{"compound": "CsKNa2Li12Si4O16", "space_group": "I4/m", "method": "r²SCAN", "1D u_rms(Cs) at 0 K [Å]": 0.043, "1D u_rms(K) at 0 K [Å]": 0.055, "1D u_rms(Na) at 0 K [Å]": 0.066, "1D u_rms(Li) at 0 K [Å]": 0.088, "1D u_rms(Si) at 0 K [Å]": 0.043, "1D u_rms(O) at 0 K [Å]": 0.061}
{"compound": "hexagonal Ga1 Ge1 Sr1", "space_group": "#194", "method": "r²SCAN", "1D u_rms(Sr) at 0 K [Å]": 0.044, "1D u_rms(Ga) at 0 K [Å]": 0.048, "1D u_rms(Ge) at 0 K [Å]": 0.044}
{"compound": "monoclinic Ba2 Bi2 S5", "space_group": "#12", "method": "r2SCAN+rVV10", "1D u_rms(Ba) at 0 K [Å]": 0.043, "1D u_rms(Bi) at 0 K [Å]": 0.037, "1D u_rms(S) at 0 K [Å]": 0.059}
{"compound": "AlSb", "space_group": "F-43m", "method": "r2SCAN+rVV10", "1D u_rms(Al) at 0 K [Å]": 0.054, "1D u_rms(Sb) at 0 K [Å]": 0.039}
{"compound": "CaMgB14", "space_group": "Imma", "method": "r²SCAN", "1D u_rms(Ca) at 0 K [Å]": 0.047, "1D u_rms(Mg) at 0 K [Å]": 0.050, "1D u_rms(B) at 0 K [Å]": 0.050}
{"compound": "monoclinic NaCaAlF6·H2O", "space_group": "#14", "method": "r²SCAN", "1D u_rms(Na) at 0 K [Å]": 0.069, "1D u_rms(Ca) at 0 K [Å]": 0.047, "1D u_rms(Al) at 0 K [Å]": 0.045, "1D u_rms(O) at 0 K [Å]": 0.066, "1D u_rms(H) at 0 K [Å]": 0.144, "1D u_rms(F) at 0 K [Å]": 0.063}
{"compound": "tetragonal Ca1 Ge2 Ir2", "space_group": "#139", "method": "r²SCAN", "1D u_rms(Ca) at 0 K [Å]": 0.052, "1D u_rms(Ir) at 0 K [Å]": 0.029, "1D u_rms(Ge) at 0 K [Å]": 0.036}
{"compound": "orthorhombic Ca1 Fe2 N1 P1", "space_group": "#63", "method": "r²SCAN", "1D u_rms(Ca) at 0 K [Å]": 0.045, "1D u_rms(Fe) at 0 K [Å]": 0.040, "1D u_rms(P) at 0 K [Å]": 0.045, "1D u_rms(N) at 0 K [Å]": 0.054}
{"compound": "melilite Sr2CoGe2O7", "method": "r2SCAN+U", "1D u_rms(Sr) at 0 K [Å]": 0.044, "1D u_rms(Co) at 0 K [Å]": 0.043, "1D u_rms(Ge) at 0 K [Å]": 0.038, "1D u_rms(O) at 0 K [Å]": 0.063}
{"compound": "rhombohedral beta-CuSCN", "method": "r²SCAN", "1D u_rms(Cu) at 0 K [Å]": 0.055, "1D u_rms(C) at 0 K [Å]": 0.069, "1D u_rms(N) at 0 K [Å]": 0.078, "1D u_rms(S) at 0 K [Å]": 0.054}
{"compound": "tetragonal Er4 F1 Na5 O16 Si4", "space_group": "#82", "method": "r²SCAN", "1D u_rms(Na) at 0 K [Å]": 0.068, "1D u_rms(Er) at 0 K [Å]": 0.030, "1D u_rms(Si) at 0 K [Å]": 0.040, "1D u_rms(O) at 0 K [Å]": 0.057, "1D u_rms(F) at 0 K [Å]": 0.062}
{"compound": "tetragonal Ba2 Bi1 Ca2 O1 P1", "space_group": "#107", "method": "r2SCAN+rVV10", "1D u_rms(Ba) at 0 K [Å]": 0.042, "1D u_rms(Ca) at 0 K [Å]": 0.051, "1D u_rms(Bi) at 0 K [Å]": 0.034, "1D u_rms(P) at 0 K [Å]": 0.057, "1D u_rms(O) at 0 K [Å]": 0.063}
{"compound": "monoclinic Cr1 Nd1 O1 Se2", "space_group": "#12", "method": "r²SCAN", "1D u_rms(Nd) at 0 K [Å]": 0.033, "1D u_rms(Cr) at 0 K [Å]": 0.040, "1D u_rms(O) at 0 K [Å]": 0.054, "1D u_rms(Se) at 0 K [Å]": 0.039}
{"compound": "τ-Ta2Ni21B6", "method": "r²SCAN", "1D u_rms(Ta) at 0 K [Å]": 0.030, "1D u_rms(Ni) at 0 K [Å]": 0.039, "1D u_rms(B) at 0 K [Å]": 0.058}
{"compound": "orthorhombic Fe1 O4 Sb1", "space_group": "#65", "method": "r2SCAN+U", "1D u_rms(Fe) at 0 K [Å]": 0.038, "1D u_rms(Sb) at 0 K [Å]": 0.028, "1D u_rms(O) at 0 K [Å]": 0.053}
{"compound": "tetragonal Ag1 Cu7", "space_group": "#123", "method": "r²SCAN", "1D u_rms(Cu) at 0 K [Å]": 0.043, "1D u_rms(Ag) at 0 K [Å]": 0.036}
{"compound": "tetragonal Hf1 Ni4 Sb4 Ti2", "space_group": "#121", "method": "r²SCAN", "1D u_rms(Hf) at 0 K [Å]": 0.028, "1D u_rms(Ti) at 0 K [Å]": 0.041, "1D u_rms(Ni) at 0 K [Å]": 0.040, "1D u_rms(Sb) at 0 K [Å]": 0.033}
{"compound": "monoclinic Ge1 Hf1 O5 Sr1", "space_group": "#15", "method": "r²SCAN", "1D u_rms(Sr) at 0 K [Å]": 0.045, "1D u_rms(Hf) at 0 K [Å]": 0.029, "1D u_rms(Ge) at 0 K [Å]": 0.034, "1D u_rms(O) at 0 K [Å]": 0.058}
{"compound": "monoclinic C2 Co3 O10 Se2", "space_group": "#12", "method": "r2SCAN+U", "1D u_rms(Co) at 0 K [Å]": 0.043, "1D u_rms(C) at 0 K [Å]": 0.055, "1D u_rms(Se) at 0 K [Å]": 0.039, "1D u_rms(O) at 0 K [Å]": 0.061}
{"compound": "monoclinic Cu1 Mg1 Se3 Y1", "space_group": "#11", "method": "r²SCAN", "1D u_rms(Y) at 0 K [Å]": 0.042, "1D u_rms(Cu) at 0 K [Å]": 0.051, "1D u_rms(Mg) at 0 K [Å]": 0.062, "1D u_rms(Se) at 0 K [Å]": 0.043}
{"compound": "triclinic Au1 Ba1 S6", "space_group": "#2", "method": "r2SCAN+rVV10", "1D u_rms(Ba) at 0 K [Å]": 0.046, "1D u_rms(Au) at 0 K [Å]": 0.036, "1D u_rms(S) at 0 K [Å]": 0.058}
{"compound": "orthorhombic Se3 Sr1 Zr1", "space_group": "#62", "method": "r2SCAN+rVV10", "1D u_rms(Sr) at 0 K [Å]": 0.047, "1D u_rms(Zr) at 0 K [Å]": 0.041, "1D u_rms(Se) at 0 K [Å]": 0.043}
{"compound": "orthorhombic Cd1 Li2 O4 Si1", "space_group": "#62", "method": "r²SCAN", "1D u_rms(Li) at 0 K [Å]": 0.079, "1D u_rms(Cd) at 0 K [Å]": 0.040, "1D u_rms(Si) at 0 K [Å]": 0.042, "1D u_rms(O) at 0 K [Å]": 0.056}
{"compound": "Li2CoSnS4", "space_group": "Pc", "method": "r²SCAN", "1D u_rms(Li) at 0 K [Å]": 0.093, "1D u_rms(Co) at 0 K [Å]": 0.048, "1D u_rms(Sn) at 0 K [Å]": 0.040, "1D u_rms(S) at 0 K [Å]": 0.056}
{"compound": "olivine-type CoPO4", "method": "r2SCAN+U", "1D u_rms(Co) at 0 K [Å]": 0.040, "1D u_rms(P) at 0 K [Å]": 0.040, "1D u_rms(O) at 0 K [Å]": 0.056}
{"compound": "tetragonal Ge1 Hf1 Te1", "space_group": "#129", "method": "r2SCAN+rVV10", "1D u_rms(Hf) at 0 K [Å]": 0.030, "1D u_rms(Ge) at 0 K [Å]": 0.039, "1D u_rms(Te) at 0 K [Å]": 0.033}
{"compound": "tetragonal Ba4 O10 Zr3", "space_group": "#139", "method": "r²SCAN", "1D u_rms(Ba) at 0 K [Å]": 0.037, "1D u_rms(Zr) at 0 K [Å]": 0.032, "1D u_rms(O) at 0 K [Å]": 0.065}
{"compound": "orthorhombic S1 V4 Zr9", "space_group": "#63", "method": "r²SCAN", "1D u_rms(Zr) at 0 K [Å]": 0.041, "1D u_rms(V) at 0 K [Å]": 0.047, "1D u_rms(S) at 0 K [Å]": 0.050}
{"compound": "orthorhombic B4 In1 O7", "space_group": "#31", "method": "r²SCAN", "1D u_rms(In) at 0 K [Å]": 0.040, "1D u_rms(B) at 0 K [Å]": 0.048, "1D u_rms(O) at 0 K [Å]": 0.049}
{"compound": "rhombohedral As1 Hg1 P1", "space_group": "#160", "method": "r2SCAN+rVV10", "1D u_rms(Hg) at 0 K [Å]": 0.058, "1D u_rms(As) at 0 K [Å]": 0.046, "1D u_rms(P) at 0 K [Å]": 0.054}
{"compound": "tetragonal Ba2 Hf1 S2 Te2", "space_group": "#139", "method": "r2SCAN+rVV10", "1D u_rms(Ba) at 0 K [Å]": 0.041, "1D u_rms(Hf) at 0 K [Å]": 0.033, "1D u_rms(Te) at 0 K [Å]": 0.041, "1D u_rms(S) at 0 K [Å]": 0.055}
{"compound": "Zr4NbC5", "space_group": "I4/mmm", "method": "r²SCAN", "1D u_rms(Zr) at 0 K [Å]": 0.030, "1D u_rms(Nb) at 0 K [Å]": 0.035, "1D u_rms(C) at 0 K [Å]": 0.052}